First-principles data

According to r2SCAN, the Sc(Hf)–F(O) pair in m-HfO2 (charge-state-specific ground-state geometry) (remark: not checked against measurements) has a relaxation volume for q = -1, EF at the VBM of 3.2 Å³ and a relaxation volume ΔV_rel of the -1 charge state, Fermi energy at the conduction band edge of 2.3 Å³.
At the r2SCAN level, interstitial C in Si2N2O in Cmc21 (in the lowest form on its migration path) (remark: a rival form or path lies close; not checked against measurements) shows a relaxation volume for q = -2, EF at the VBM of 14.0 Å³ and a relaxation volume ΔV_rel of the -2 charge state, Fermi energy at the conduction band edge of -7.3 Å³.
According to r2SCAN, the Hf(Y)–Ge(Y) pair in cubic Y2O3 in No. 206 (charge-state-specific ground-state geometry) (remark: not checked against measurements) has a relaxation volume for q = -1, EF at the VBM of 0.1 Å³ and a relaxation volume ΔV_rel of the -1 charge state, Fermi energy at the conduction band edge of -4.3 Å³.
According to HSE06, the Zr(Si)–S(O) pair in alpha-quartz SiO2 (charge-state-specific ground-state geometry) (remark: not checked against measurements) has a relaxation volume for q = +1, EF at the VBM of 23.6 Å³ and a relaxation volume ΔV_rel of the +1 charge state, Fermi energy at the conduction band edge of 40.4 Å³.
According to DD-r2SCAN, the N(O)–Al(La) pair in A-type La2O3 (charge-state-specific ground-state geometry) (remark: not checked against measurements) has a relaxation volume for q = -1, EF at the VBM of -2.3 Å³, a relaxation volume ΔV_rel of the -1 charge state, Fermi energy at the conduction band edge of -2.8 Å³, a formation energy shift per percent of tensile biaxial (001) strain, q = -1, at EF = EV of 163 meV/%, a minimum ∂E_form/∂ε over orientations, uniaxial tension along [100] with lateral relaxation, charge state -1, Fermi level at Ev of 30 meV/% and a strain coefficient of the formation energy (tension positive) for uniaxial loading along [100] with free lateral relaxation, most positive over orientations, charge -1, Fermi level at EV of 32 meV/%.
At the r2SCAN level, the H(i)–Mg(Ga) pair in zinc-blende GaAs (charge-state-specific ground-state geometry) (remark: the pair may not be bound) shows a relaxation volume for q = -2, EF at the VBM of 10.2 Å³, a relaxation volume ΔV_rel of the -2 charge state, Fermi energy at the conduction band edge of -25.3 Å³, a minimum dE_f/dε over defect orientations for biaxial tensile strain in the (001) plane, q = -2, EF at the VBM of -59 meV/%, a (dE_f/dε_∥)_max over orientations, (001) biaxial strain, tension positive, q = -2, EF = E_VBM of -40 meV/%, a minimum ∂E_form/∂ε over orientations, uniaxial tension along [110] with lateral relaxation, charge state -2, Fermi level at Ev of -39 meV/% and a strain coefficient of the formation energy (tension positive) for uniaxial loading along [110] with free lateral relaxation, most positive over orientations, charge -2, Fermi level at EV of -1 meV/%.
According to r2SCAN, H migration by the interstitial mechanism in WSi2 in I4/mmm (at the highest saddle for diffusion within the (001) plane, H next to 2 Si and 1 W) (remark: rough, from a coarse k-mesh) has a relaxation volume of 3.9 Å³.
At the DD-r2SCAN level, the N(i)–Ti(Si) pair in 4H-SiC (charge-state-specific ground-state geometry) (remark: not checked against measurements) shows a relaxation volume for q = -1, EF at the VBM of 16.8 Å³, a relaxation volume ΔV_rel of the -1 charge state, Fermi energy at the conduction band edge of 16.3 Å³, a formation energy shift per percent of tensile biaxial (001) strain, q = -1, at EF = EV of -252 meV/%, a minimum ∂E_form/∂ε over orientations, uniaxial tension along [100] with lateral relaxation, charge state -1, Fermi level at Ev of -127 meV/% and a strain coefficient of the formation energy (tension positive) for uniaxial loading along [100] with free lateral relaxation, most positive over orientations, charge -1, Fermi level at EV of -47 meV/%.
According to r2SCAN, O hopping between interstitial positions in Ti2AlN in No. 194 (top of the 3D migration barrier, 6-fold Ti-coordinated O, host N off-lattice) (remark: rough, from a coarse k-mesh) has a relaxation volume of 7.6 Å³.
At the r2SCAN level, S(O) in sapphire (Al2O3) (charge-state-specific ground-state geometry) (remark: not checked against measurements) shows a defect relaxation volume for q = 0 of 13.9 Å³, a rate of change of formation energy with (001) in-plane biaxial tensile strain at charge 0 of -351 meV/%, a minimum ∂E_form/∂ε over orientations, uniaxial tension along [100] with lateral relaxation, charge state 0 of -125 meV/% and a strain derivative of the defect formation energy for uniaxial stress along [100] (tensile strain positive), charge state 0, maximum over defect orientations of -122 meV/%.
According to RPBE, the Vac(Nb)–Ru(Nb) pair in bcc Nb (in the lowest-energy configuration along its migration path) (remark: the same calculation in PBEsol missed its lab check) has a relaxation volume of -13.3 Å³.
At the PBEsol level, K(i) in cuprite Cu2O (in the lowest-energy configuration along its migration path) (remark: a rival form or path lies close; not checked against measurements) shows a relaxation volume for q = +1, EF at the VBM of 15.3 Å³ and a relaxation volume ΔV_rel of the +1 charge state, Fermi energy at the conduction band edge of 18.2 Å³.